Computed values

Crystal & Symmetry & System & Functional & Remark & Result \\
\hline
CdSiSb2 & I-42d & V substituting for Si, 1 in 8 & CAM-B3LYP & - & computed gap between filled and empty levels 2.378 eV; largest spin moment on one atom 2.042 μB \\
calcium iridate & P6322, no. 182 & - & GGA-PBEsol & - & density of states within about 0.4 eV of the Fermi level 0.458 states/eV per atom \\
half-Heusler ErNiSb & F-43m & (110) surface, 8.8 Å film & GGA-PBEsol & - & density of states within about 0.2 eV of the Fermi level 2.709 states/eV per atom; spin polarisation near the Fermi level -84.68 %; largest spin moment on one atom 2.627 μB \\
CdHg2S2Se & Cmc21 & - & N12-SX & - & computed band gap 0.80 eV \\
(010) ordered Hg0.5Zn0.5S0.75Se0.25 surface & Cm, no. 8 & 4.0 Å film & HSE06 hybrid DFT & - & computed smallest direct gap 3.000 eV \\
Ta2NbO6 & P42/mnm, no. 136 & Fe replacing Nb (Fe_{Nb}), 1 in 4 & r2SCAN meta-GGA & - & lattice constant a 4.912 Å; lattice constant c 8.801 Å; mean distance from the doped site to its 6 nearest neighbours 2.149 Å; change in volume per atom -0.138 % \\
MnFe4Ni2Ga & Amm2, no. 38 & - & GGA-PBEsol & doubtful & energy of mixing from MnFe6Ga and MnNi6Ga in the P-6m2 structure 4.492 meV/atom; Poisson's ratio (Hill average) 0.302; longitudinal speed of sound in a polycrystal 5.859 km/s; transverse speed of sound in a polycrystal 3.119 km/s; elastic Debye temperature 466.3 K \\
MgYSn2 & P4/mmm, no. 123 & neutral Mg vacancy (V_{Mg}), 32-atom cell & GGA-PBEsol & - & density of states within about 0.4 eV of the Fermi level 0.488 states/eV per atom \\
GdCuOSe & P4/nmm & (100) surface, 3.9 Å film & r2SCAN meta-GGA & - & electron affinity 2.96 eV \\
Ge5Te6 & C2/m, no. 12 & neutral Te vacancy (V_{Te}) (site 2 of 3), 33-atom cell & rVV10 & - & density of states within about 0.4 eV of the Fermi level 0.358 states/eV per atom \\
NaSeAsS & Cc & neutral O interstitial, 32-atom cell, from the pure elements & r²SCAN+D3(BJ)-ATM & doubtful: it includes the strain energy of another functional's geometry & defect formation energy -0.76 eV \\
YCuS2 & Pnma & (100) surface, 6.6 Å film & r2SCAN meta-GGA & - & ionization potential 5.52 eV \\
Sc3Co7Ga2 & C2/m, no. 12 & Fe replacing Co (Fe_{Co}) (6-fold site), 1 in 21 & r2SCAN meta-GGA & - & density of states within about 0.4 eV of the Fermi level 0.793 states/eV per atom; spin polarisation near the Fermi level -46.04 %; net spin moment of the cell 27.64 μB; largest spin moment on one atom 2.784 μB \\
RbMnO2 & P-1 & S substituting for O (site 4 of 6), 1 in 12 & rev-vdW-DF2+U & not the ground state & net spin moment of the cell 24 μB; largest spin moment on one atom 3.872 μB \\
(101) ScTi4In5 surface & P4/mmm, no. 123 & 11.9 Å film & GGA-PBEsol & - & work function 3.76 eV \\
(11-20) strontium zinc oxide surface & R-3m, no. 166 & 3.8 Å film & vdW-DF-cx & - & surface energy 0.74 J/m² \\
PdNiGe & P21/m, no. 11 & - & HSE06 hybrid DFT & - & volume 13.4 Å³ per atom \\
Ga2Al2N3P & R3m, no. 160 & Ge replacing Al (Ge_{Al}) (3-fold site), 1 in 8 & r²SCAN+SOC & - & density of states within about 0.4 eV of the Fermi level 0.121 states/eV per atom \\
HfAuAl & F-43m & neutral Hf interstitial, 48-atom cell, from the pure elements & r2SCAN meta-GGA & doubtful & defect formation energy 2.18 eV \\
(100) TiAgAl2 surface & I-4m2, no. 119 & 7.8 Å film & r2SCAN meta-GGA & - & surface energy 1.70 J/m² \\
NaHgF3 & R3c, no. 161 & - & GGA-PBEsol & - & elastic constant C44 16.19 GPa; Poisson's ratio (Hill average) 0.355; longitudinal speed of sound in a polycrystal 3.183 km/s; transverse speed of sound in a polycrystal 1.508 km/s; elastic Debye temperature 204.9 K \\
RbK2OsO4 & I-4m2, no. 119 & - & MACE-MPA-0+D3(BJ) (machine-learned potential) & - & bulk modulus 43 GPa \\
pyrochlore gadolinium titanate & - & Ba replacing Gd (Ba_{Gd}), 1 in 8 & r2SCAN meta-GGA & - & net spin moment of the cell 47.99 μB; largest spin moment on one atom 6.745 μB \\
YNi2In & P63/mmc, no. 194 & - & r²SCAN+rVV10 & - & density of states within about 0.2 eV of the Fermi level 0.674 states/eV per atom \\